{"formula": "CsZnAlF6", "sg": "Imma", "xc": "r2SCAN meta-GGA", "b-axis electron effective mass [m0]": 0.50, "effective electron mass in the c direction [m0]": 0.53, "m_e* along a [m0]": 0.53}
{"formula": "BiPtO3", "sg": "#11", "xc": "r2SCAN meta-GGA", "b-axis electron effective mass [m0]": 0.96, "m_e* at 2° from a [m0]": 1.4, "electron effective mass along a direction 2° from the reciprocal axis c* [m0]": 5.2}
{"formula": "Mn2Fe3Nb(PO4)6", "sg": "#146", "xc": "r2SCAN+U", "electron eff. mass (ab plane) [m0]": 43, "effective electron mass in the c direction [m0]": 22}
{"formula": "Ag4SiO4", "sg": "P42/n", "xc": "r2SCAN meta-GGA", "electron eff. mass (ab plane) [m0]": 0.74, "effective electron mass in the c direction [m0]": 1.2}
{"formula": "C10H9AuBrNS", "sg": "#2", "xc": "r2SCAN+rVV10", "effective mass of electrons at an angle of 8° to the crystallographic b axis [m0]": 2.3, "m_e* at 19° from c [m0]": 3.4, "electron effective mass at 19° from the normal to the bc plane [m0]": 9.4}
{"formula": "ZnRuTaO6", "sg": "P42nm", "xc": "r2SCAN meta-GGA", "electron eff. mass (ab plane) [m0]": 2.4, "effective electron mass in the c direction [m0]": 1.4}
{"formula": "Rb3InSb2", "sg": "#72", "xc": "r2SCAN+rVV10", "m_e* along a [m0]": 0.15, "effective electron mass in the c direction [m0]": 0.17, "b-axis electron effective mass [m0]": 0.19}
{"formula": "Tl2Fe(SO4)2·6H2O", "sg": "#14", "xc": "r2SCAN+U", "m_e* at 6° from a [m0]": 0.67, "electron effective mass along a direction 6° from the reciprocal axis c* [m0]": 0.91, "b-axis electron effective mass [m0]": 2.0}
{"formula": "K2BaCeBr8", "sg": "#47", "xc": "r2SCAN+rVV10", "m_e* along a [m0]": 6.1}
{"formula": "RaPt2S4", "sg": "#11", "xc": "r2SCAN meta-GGA", "electron effective mass at 3° from the normal to the bc plane [m0]": 0.51, "m_e* at 3° from c [m0]": 1.7, "b-axis electron effective mass [m0]": 4.2}
{"formula": "LiAgRhF5", "sg": "C2/c", "xc": "r2SCAN meta-GGA", "effective electron mass in the c direction [m0]": 1.1, "b-axis electron effective mass [m0]": 39}
{"formula": "SrCdMn2Cl8", "sg": "P2/m", "xc": "r2SCAN+U+rVV10", "m_e* at 7° from c [m0]": 0.49, "electron effective mass at 7° from the normal to the bc plane [m0]": 0.55, "b-axis electron effective mass [m0]": 0.67}
{"formula": "MnGaF5", "sg": "Immm", "xc": "r2SCAN+U", "m_e* along a [m0]": 0.50, "b-axis electron effective mass [m0]": 0.52, "effective electron mass in the c direction [m0]": 0.52}
{"formula": "NaBi2IrO6", "sg": "#14", "xc": "r2SCAN meta-GGA", "electron effective mass at 4° from the normal to the bc plane [m0]": 1.6, "b-axis electron effective mass [m0]": 2.0, "m_e* at 4° from c [m0]": 4.1}
{"formula": "Cu(NH3)2Br", "sg": "C2/c", "xc": "r2SCAN+rVV10", "electron effective mass at 6° from the normal to the bc plane [m0]": 0.59, "conduction-band effective mass normal to that direction [m0]": 0.48}
{"formula": "GaAl2As3", "sg": "#9", "xc": "r2SCAN meta-GGA", "b-axis electron effective mass [m0]": 0.34, "electron effective mass at 19° from the normal to the bc plane [m0]": 0.34, "m_e* at 19° from c [m0]": 0.39}